First-principles data

1. Sn<sub>2</sub>Pb<sub>5</sub>GeTe<sub>2</sub>Se<sub>6</sub> in Cm: rVV10 average nearest-neighbor distance around Ge (CN = 3) 2.697 Å, average nearest-neighbor distance around Pb (CN = 3) 3.023 Å
2. Hf<sub>2</sub>SiGe<sub>3</sub>N<sub>8</sub> in Cm: PBEsol average nearest-neighbor distance around Ge (CN = 3) 1.956 Å, average nearest-neighbor distance around Si (CN = 3) 1.894 Å
3. Li<sub>4</sub>La<sub>4</sub>Si<sub>5</sub>Ge in Cm: PBEsol average nearest-neighbor distance around Ge (CN = 3) 2.487 Å, average nearest-neighbor distance around Si (CN = 3) 2.537 Å
4. Ge4AsS2Cl in Pm: rev-vdW-DF2 average nearest-neighbor distance around Ge (CN = 3) 2.510 Å
5. SnGe2Sb6S3Te9 in Cm: rVV10 average nearest-neighbor distance around Ge (CN = 3) 2.840 Å, average nearest-neighbor distance around Sn (CN = 3) 3.021 Å